Compound  Space group  Theory  Remark  Result  experiment
Ni4YGd  F-43m  r²SCAN  -  largest atom-resolved magnetic moment 7.10 μB; magnetisation μ_0M 0.90 T; magnitude of the spin polarization at the Fermi level 19 %; E(lowest non-FM order) − E(FM) 1 meV per magnetic atom  -
Al3La2Br15  R32  r²SCAN  -  volume per atom 55.5 Å3/atom  -
MoCs2F6  P-3m1  r²SCAN+U  -  mass density 4.61 g/cm^3; energy relative to the most stable decomposition products -61 meV per atom  -
Li2(OH)Cl  Cmcm  r²SCAN+rVV10  -  ΔH_f -1.85 eV per atom  -
Ba3ZrTe5  P63/mcm  GGA-PBE  -  magnetic moment per atom 0.00 μB per atom  -
LaSeI  P21/c  GGA-PBE  -  mass density 5.38 g/cm^3; energy relative to the most stable decomposition products -3 meV per atom; cohesive energy of the solid 4.55 eV per atom  -
Al3LiP2S2  Pmc21  HSE  -  calculated smallest valence-to-conduction band separation at the same k-point 3.16 eV  -
LaFe4P12  Im-3  r²SCAN  -  mass density 5.13 g/cm^3; energy relative to the most stable decomposition products -3 meV per atom; cohesive energy of the solid 4.28 eV per atom; total density of states (TDOS) at E_F 0.41 per eV per atom  density = 5.08 g/cm³ (X-ray density, X-ray diffraction)
Ga2LiBrCl6  P1  r²SCAN+rVV10  -  mass density 2.78 g/cm^3; cohesive energy of the solid 3.18 eV per atom  -
SnP4F2  Pm  HSE  -  calculated energy band gap 1.20 eV  -
Co2IO6  P-31c  r²SCAN  -  largest atom-resolved magnetic moment 2.59 μB; magnetisation μ_0M 0.00 T; E(lowest non-FM order) − E(FM) -9 meV per magnetic atom  -
PrTlI6  P2/m  r²SCAN+rVV10  4f levels left out  calculated energy band gap 1.74 eV  -